Calculated properties

ordered Hf₀.₅Zr₀.₅O₂ (space group Pc, monoclinic), antimony-for-hafnium substitution, net spin 0 μB at charge +1 and 1 μB at charge 0; HISS (remark: one charge is never the lowest (negative U); from an extrapolated curve; such barriers missed their lab check, and real ones can be far lower); electron capture barrier E_b (classical, CCD, initial charge state q = +1) 0.03 eV
cubic diamond (carbon), hydrogen-arsenic pair (Hᵢ–As(C)), net spin 0 μB at charge +2 and 1 μB at charge +1; HISS (remark: the pair isn't bound at some charges; from an extrapolated curve; such barriers missed their lab check, and real ones can be far lower); electron capture barrier E_b (classical, CCD, initial charge state q = +2) 0.49 eV
monoclinic hafnium oxide, hydrogen-yttrium pair (Hᵢ–Y(Hf)), net spin 1 μB at charge +1 and 0 μB at charge 0; hybrid DFT (HSE06) (remark: the host also self-traps holes; from an extrapolated curve; such barriers missed their lab check, and real ones can be far lower); classical hole capture barrier at charge 0 from the configuration coordinate diagram 0.14 eV; Marcus barrier for valence-band hole capture by the 0 charge state 0.16 eV
silicon, oxygen-fluorine pair (Oᵢ–Fᵢ), net spin 1 μB at charge 0 and 0 μB at charge -1, in a metastable form at charge 0; HISS (remark: one charge is never the lowest (negative U); such barriers missed their lab check, and real ones can be far lower); electron capture barrier E_b (classical, CCD, initial charge state q = 0) 0.08 eV
c-indium oxide, vacancy-gallium pair (v(In)–Ga(In)), on the In site with 6 O neighbours at a mean 2.18 Å and the In site with 6 O neighbours at a mean 2.19 Å, net spin 1 μB at charge -2 and 0 μB at charge -3, in a metastable form at charge -2; HISS (remark: one charge is never the lowest (negative U); the host also self-traps holes; from an extrapolated curve; such barriers missed their lab check, and real ones can be far lower); classical hole capture barrier at charge -3 from the configuration coordinate diagram 0.24 eV
2H-molybdenum disulfide, carbon-for-sulfur substitution, net spin 0 μB at charge 0 and 1 μB at charge -1; DD-r²SCAN (remark: from an extrapolated curve; such barriers missed their lab check, and real ones can be far lower); electron capture barrier E_b (classical, CCD, initial charge state q = 0) 0.31 eV; classical hole capture barrier at charge -1 from the configuration coordinate diagram 1.14 eV
tungstenite (tungsten disulfide) (space group P6₃/mmc, hexagonal), nitrogen-for-sulfur substitution, net spin 1 μB at charge 0 and 0 μB at charge -1; DFT (r2SCAN) (remark: depends on the cell's size; from an extrapolated curve; such barriers missed their lab check, and real ones can be far lower); classical hole capture barrier at charge -1 from the configuration coordinate diagram 0.26 eV
h-BN (space group P63/mmc), Al on B's site, net spin 0 μB at charge 0 and 1 μB at charge -1; DD-r²SCAN (remark: one charge is never the lowest (negative U); one vibration describes it poorly; from an extrapolated curve; such barriers missed their lab check, and real ones can be far lower); electron capture barrier E_b (classical, CCD, initial charge state q = 0) 0.08 eV; Marcus electron-capture barrier, q = 0 0.10 eV; Marcus barrier for valence-band hole capture by the -1 charge state 2.49 eV
monoclinic gallium oxide, sodium-for-gallium substitution, on the Ga site with 6 O neighbours at a mean 2.00 Å, net spin 1 μB at charge +1 and 0 μB at charge 0; hybrid DFT (HSE06) (remark: the carrier changes its orbital on the way; the host also self-traps holes; from an extrapolated curve; such barriers missed their lab check, and real ones can be far lower); classical hole capture barrier at charge 0 from the configuration coordinate diagram 0.01 eV
gallium nitride, fluorine-beryllium pair (F(N)–Be(Ga)), net spin 1 μB at charge 0 and 0 μB at charge -1; DFT (r2SCAN) (remark: one charge is never the lowest (negative U); such barriers missed their lab check, and real ones can be far lower); electron capture barrier E_b (classical, CCD, initial charge state q = 0) 0.15 eV; Marcus electron-capture barrier, q = 0 0.13 eV; Marcus barrier for valence-band hole capture by the -1 charge state 0.36 eV
germanium, tungsten on a lattice site, net spin 2 μB at charge 0 and 1 μB at charge -1; HISS (remark: the spin is unsure; such barriers missed their lab check, and real ones can be far lower); electron capture barrier E_b (classical, CCD, initial charge state q = 0) 0.01 eV; Marcus electron-capture barrier, q = 0 0.01 eV
gallium arsenide, molybdenum-for-gallium substitution, net spin 1 μB at charge 0 and 0 μB at charge -1; DFT (r2SCAN) (remark: the spin is unsure; one charge would lose its carrier to a band; such barriers missed their lab check, and real ones can be far lower); electron capture barrier E_b (classical, CCD, initial charge state q = 0) 0.06 eV; Marcus electron-capture barrier, q = 0 0.06 eV
zinc-blende silicon carbide, oxygen-for-carbon substitution, net spin 0 μB at charge +2 and 1 μB at charge +1; DFT (r2SCAN) (remark: such barriers missed their lab check, and real ones can be far lower); electron capture barrier E_b (classical, CCD, initial charge state q = +2) 0.06 eV; Marcus electron-capture barrier, q = +2 0.06 eV
aluminum nitride, technetium-for-aluminum substitution, net spin 4 μB at charge 0 and 5 μB at charge -1, in a metastable form at charge 0; HISS (remark: such barriers missed their lab check, and real ones can be far lower); electron capture barrier E_b (classical, CCD, initial charge state q = 0) 0.77 eV; Marcus electron-capture barrier, q = 0 0.79 eV; Marcus barrier for valence-band hole capture by the -1 charge state 2.11 eV
baddeleyite (zirconia), nitrogen interstitial defect, net spin 0 μB at charge +3 and 1 μB at charge +2; hybrid DFT (HSE06) (remark: the host also self-traps holes; such barriers missed their lab check, and real ones can be far lower); classical hole capture barrier at charge +2 from the configuration coordinate diagram 0.00 eV; Marcus barrier for valence-band hole capture by the +2 charge state 0.00 eV
zinc oxide, vacancy-magnesium pair (v(O)–Mg(Zn)), net spin 1 μB at charge +1 and 0 μB at charge 0; DD-r²SCAN (remark: one charge is never the lowest (negative U); the pair isn't bound at some charges; from an extrapolated curve; such barriers missed their lab check, and real ones can be far lower); electron capture barrier E_b (classical, CCD, initial charge state q = +1) 0.01 eV
CaF2 (space group Fm-3m), interstitial H, net spin 0 μB at charge +1 and 1 μB at charge 0; hybrid DFT (HSE06) (remark: one charge is never the lowest (negative U); one vibration describes it poorly; from an extrapolated curve; such barriers missed their lab check, and real ones can be far lower); electron capture barrier E_b (classical, CCD, initial charge state q = +1) 0.60 eV; Marcus electron-capture barrier, q = +1 0.40 eV; Marcus barrier for valence-band hole capture by the 0 charge state 0.00 eV
beta-silicon nitride, hafnium-carbon pair (Hf(Si)–C(Si)), net spin 1 μB at charge +1 and 0 μB at charge 0, in a metastable form at charge 0; DFT (r2SCAN) (remark: from an extrapolated curve; such barriers missed their lab check, and real ones can be far lower); classical hole capture barrier at charge 0 from the configuration coordinate diagram 0.03 eV; Marcus barrier for valence-band hole capture by the 0 charge state 0.04 eV
cubic Y2O3 (space group Ia-3), Zn on Y's site, on the Y site with 6 O neighbours at a mean 2.28 Å, net spin 2 μB at charge +1 and 1 μB at charge 0; DD-r²SCAN (remark: the same atoms are lower as another defect; the host also self-traps holes; from an extrapolated curve; such barriers missed their lab check, and real ones can be far lower); classical hole capture barrier at charge 0 from the configuration coordinate diagram 0.04 eV
zinc-blende SiGe (space group F-43m), vacancy of Si next to interstitial H, an ordered alloy, net spin 1 μB at charge 0 and 2 μB at charge -1; DFT (r2SCAN) (remark: the spin is unsure; such barriers missed their lab check, and real ones can be far lower); electron capture barrier E_b (classical, CCD, initial charge state q = 0) 0.46 eV; Marcus electron-capture barrier, q = 0 0.58 eV
α-alumina, aluminum self-interstitial, net spin 0 μB at charge +1 and 1 μB at charge 0, in a metastable form at charge +1; DD-r²SCAN (remark: a lower electronic state was found; from an extrapolated curve; such barriers missed their lab check, and real ones can be far lower); electron capture barrier E_b (classical, CCD, initial charge state q = +1) 0.04 eV; Marcus electron-capture barrier, q = +1 0.03 eV
zircon-type hafnium silicate, cobalt-for-hafnium substitution, net spin 3 μB at charge -2 and 2 μB at charge -3; DD-r²SCAN (remark: a real capture probably passes through an excited state; such barriers missed their lab check, and real ones can be far lower); electron capture barrier E_b (classical, CCD, initial charge state q = -2) 0.11 eV; Marcus electron-capture barrier, q = -2 0.11 eV
sinoite (disilicon dinitride oxide), chromium-for-silicon substitution, net spin 3 μB at charge -3 and 4 μB at charge -4; DD-r²SCAN (remark: one charge is never the lowest (negative U); the same atoms are lower as another defect; the spin is unsure; an unsure charge correction; such barriers missed their lab check, and real ones can be far lower); electron capture barrier E_b (classical, CCD, initial charge state q = -3) 0.02 eV; Marcus electron-capture barrier, q = -3 0.02 eV
A-type lanthanum oxide, strontium-for-lanthanum substitution, net spin 2 μB at charge +1 and 1 μB at charge 0; DD-r²SCAN (remark: the same atoms are lower as another defect; the host also self-traps holes; from an extrapolated curve; such barriers missed their lab check, and real ones can be far lower); classical hole capture barrier at charge 0 from the configuration coordinate diagram 0.01 eV; Marcus barrier for valence-band hole capture by the 0 charge state 0.01 eV
ZrSiO4 (space group I41/amd), N on O's site, net spin 1 μB at charge +4 and 2 μB at charge +3; HISS (remark: it has rearranged away from the named sites; the same atoms are lower as another defect; one charge is never the lowest (negative U); one vibration describes it poorly; the carrier changes its orbital on the way; such barriers missed their lab check, and real ones can be far lower); classical hole capture barrier at charge +3 from the configuration coordinate diagram 0.60 eV
α-quartz SiO2 (space group P3221), Zr on Si's site next to interstitial O, net spin 2 μB at charge +2 and 1 μB at charge +1; DD-r²SCAN (remark: it has rearranged away from the named sites; one vibration describes it poorly; such barriers missed their lab check, and real ones can be far lower); classical hole capture barrier at charge +1 from the configuration coordinate diagram 0.01 eV; Marcus barrier for valence-band hole capture by the +1 charge state 0.00 eV
InGaZnO4 (space group P2/m), Si on Ga's site next to interstitial F, with its cations ordered, net spin 1 μB at charge +1 and 0 μB at charge 0, in a metastable form at charge 0; HISS (remark: the same atoms are lower as another defect; one vibration describes it poorly; such barriers missed their lab check, and real ones can be far lower); electron capture barrier E_b (classical, CCD, initial charge state q = +1) 0.17 eV; Marcus electron-capture barrier, q = +1 0.14 eV; classical hole capture barrier at charge 0 from the configuration coordinate diagram 0.04 eV; Marcus barrier for valence-band hole capture by the 0 charge state 0.04 eV